Simulation summary

We ran r2SCAN+SOC on conduction electrons in Si3As4 (#215) (remark: The undoped crystal's own electrons and holes change the coefficient by 10 μV/K or more up to 10¹⁸ per cm³ at 600 K and up to 10¹⁹ at 900 K, and the second set's often at heavier doping and lower temperature too. Those values hang on the gap, and on giving electrons and holes the same relaxation time. r2SCAN usually makes a gap too narrow. HSE06 gives these bands a gap of 0.92 eV) and found that its S (900 K, doping 1e+18 cm⁻³) is -68 uV/K, its S (900 K, doping 1e+19 cm⁻³) is -328 uV/K, its S (900 K, doping 1e+20 cm⁻³) is -223 uV/K and its S (900 K, doping 1e+21 cm⁻³) is -87 uV/K.
We ran DFT (r2SCAN) on WO5Te (#9) and found that its highest thickness-shear piezoelectric coupling K² is 69.9 %, its maximum clamped-film piezoelectric constant e31,f is 3.36 C/m² and its (e31,f²/ε)_max is 28.7 GPa.
When Ni6La6P17 (#217) is calculated with DFT (r2SCAN), the per-axis rms displacement of La atoms from equilibrium at 298 K is 0.079 Å, the per-axis rms displacement of Ni atoms from equilibrium at 298 K is 0.076 Å and the per-axis rms displacement of P atoms from equilibrium at 298 K is 0.074 Å.
When Cu4O10Se3 (#2) is calculated with r2SCAN and HSE06, the frequency of the most intense IR-active phonon is 631 cm^-1, the highest infrared intensity among the vibrational modes is 1213 km/mol, the ΣI_IR is 7474 km/mol and the frequency of the highest polar LO mode is 836 cm^-1.
When PdSi3P2 (P1) is calculated with DFT (r2SCAN), the static dielectric constant is 22.7.
When GaMgON (#29) (at 600 K) is calculated with DFT (r2SCAN), the ω at 50% κph accumulation is 95 cm^-1 and the ω at 90% κph accumulation is 238 cm^-1.
We ran r2SCAN+U on MoTaO5 (#15) (remark: has imaginary modes) and found that its lowest phonon frequency ω_min (imaginary shown as negative) is -166 cm^-1 and its upper limit of the phonon spectrum is 969 cm^-1.
We ran hybrid DFT (HSE06) on CrIn2TeO8 (#65) and found that its clamped-ion dielectric permittivity ε(∞) is 4.75, its refraction index is 2.18, its birefringence is 0.410, its sub-bandgap reflectance is 0.138 and its electronic polarisability is 18.7 Å³ per formula unit.